Computed values

SiH3SiH2SiH2 on the Co/Si-terminated (100) facet of CoSi after preadsorption of 1.9 Cp rings per nm² (supercell area of 1.56 nm²) was studied in r²SCAN+rVV10//rev-vdW-DF2 (remark: the same calculation in rev-vdW-DF2 missed its lab check on clean surfaces; an adsorbate has partly split; an adsorbed state may be short-lived; the clean surface was searched harder than the layer; the slab's lower magnetic state isn't used; the clean surface's cell may differ in width), where its change in adsorption energy from the clean surface (positive if weaker) equals 0.28 eV.